Simulation summary

amorphous mixed oxide of indium, gallium and zinc in the atomic proportions 3:1:2, O atom (bonded to 3 In and 1 Zn; 3.62 Å from the defect) at an O vacancy (charge 0; the missing O was bonded to 2 In and 1 Ga; nearest metals Ga at 1.5 Å, In at 1.8 Å, In at 2.5 Å, Ga at 3.4 Å and Zn at 3.5 Å); r2SCAN meta-GGA (remark: not checked against measurements; a learned potential made the glass; with the core hole its sign may differ); O 1s XPS binding energy shift (initial-state approximation) referenced to the mean of all O sites in the defect-free film: 0.25 eV; initial-state contribution to the O 1s binding energy shift, referenced to the same atom with no defect present: -0.13 eV
reaction AlH3(N(CH3)3)* → AlH3* + N(CH3)3* on Al/Ni-terminated NiAl(110) precovered with 22.4 Ni per nm², supercell area of 0.94 nm²; r2SCAN+rVV10//rev-vdW-DF2 (remark: the same calculation in rev-vdW-DF2 missed its lab check on clean surfaces' barriers; the barrier may be far too high, as the path may not begin at the reactant's lowest pose; may include the slab's own magnetism; only an estimate, as no saddle converged; the clean surface's value is doubtful); change in apparent activation energy relative to the clean surface, both measured from the gas phase: -0.86 eV
MgF2(110), reaction Mg* + TMEDA(g) → Mg(TMEDA)* (TMEDA = tetramethylethylenediamine) at a top Mg atom (originally bonded to 5 F), 1.58 nm² cell; HSE06-D3(BJ)//r2SCAN+rVV10 (remark: not checked against measurements); energy change on ligand uptake: -2.16 eV
wurtzite AlN with Mg on 16.7% of the cation sites and V on 8.33% of the cation sites, stress-free, one quasi-random Al36Mg8V4N48 cell; r2SCAN meta-GGA (remark: the same calculation in r2SCAN+rVV10 missed its lab check); thickness-extensional coupling factor squared, k_t²: 7.7 %
amorphous InGaZnO4, O atom (bonded to 1 In and 2 Ga; 3.22 Å from the defect) at an O vacancy holding one H (charge -1; as H on metal; the missing O was bonded to 2 In and 1 Ga; nearest metals In at 1.9 Å, In at 2.5 Å, Ga at 3.1 Å, Ga at 3.7 Å and Ga at 3.8 Å); HSE06 on r2SCAN geometries (remark: such values missed their lab check; a learned potential made the glass; it may ionize in a larger cell; metals trap two of the electrons, and in HSE06 such forms are almost never as stable as charge +1); ¹⁷O QCC (C_Q): 5.08 MHz
reactant complex of the gas-phase ligand exchange Ir(acac)(CO)2 + Al(CH3)3 → Ir(CH3)(CO)2 + Al(acac)(CH3)2, singlet; acac: acetylacetonate; ωB97X-D3(BJ); S_rel (298 K, 1 bar, separated reactants as zero): -178.9 J/(mol K); Hirshfeld charge of the first reactant fragment: 0.32 e
Ru [P63/mmc], Ru vacancy at the I1 stacking fault on (0001); r2SCAN meta-GGA; relaxation volume at a bulk-like site far from the fault plane: -4.2 Å^3
Cu [Fm-3m, cubic], cleavage fracture on (311) planes, fracture between adjacent planes of atoms initially 1.08 Å apart; r2SCAN meta-GGA; unrelaxed E_sep (opening δ = 1.4 Å): 2.532 J m-2; unrelaxed E_sep (opening δ = 1.9 Å): 3.090 J m-2; unrelaxed E_sep (opening δ = 2.6 Å): 3.506 J m-2; unrelaxed E_sep (opening δ = 3.6 Å): 3.725 J m-2; energy per unit area to pull the two halves far apart without relaxation: 3.806 J m-2
rock-salt TiC [Fm-3m], O migration by the vacancy mechanism, path: the lowest for long-range travel, on C's site, paired with a vacancy of C; r2SCAN meta-GGA (remark: a rival form or path lies close; not checked against measurements); pressure derivative of the migration barrier, dE_m/dP: 5.1 Å^3; dE_m/dε for in-plane biaxial strain, (001) plane (ε > 0 in tension, min. over orientations): -169 meV/%; highest slope of migration energy vs. tensile biaxial strain in the (001) plane among hop orientations: -102 meV/%; lower limit over orientations of the slope of hopping barrier versus tensile strain, uniaxial loading along [100]: -72 meV/%; maximum strain derivative of the migration barrier over orientations, uniaxial stress along [100] (tensile strain positive): -18 meV/%
elementary step CNH* + * → CN* + H* on Rh(111); optB88-vdW//rev-vdW-DF2 (remark: the same calculation in rev-vdW-DF2 missed its lab check); transition-state energy relative to the adsorbed reactant: 1.12 eV
polar o-phase of Hf0.5Zr0.5O2 (Pca2_1) with Si substituting 6.25% of the cations and 1.56% of the O sites left vacant without charge compensation, relaxed lattice parameters and positions (zero stress), one Hf15Zr15Si2O63 SQS, no configurational averaging; r2SCAN+rVV10; Si effective coordination number: 4.4; mean bond length at Si sites: 1.747 Å; Hf effective coordination number: 6.4; mean bond length at Hf sites: 2.116 Å; Zr effective coordination number: 6.4; mean bond length at Zr sites: 2.136 Å
Mg_In near the a-Al2O3/a-In3GaZn2O8 interface, d_int = 2.4 Å (in a-In3GaZn2O8, from interface #1); HISS (remark: one site in one model; a metastable level in HSE06; the same calculation in HSE06 missed its lab check); ε(0/-1) − E_VBM, a-In3GaZn2O8: 1.43 eV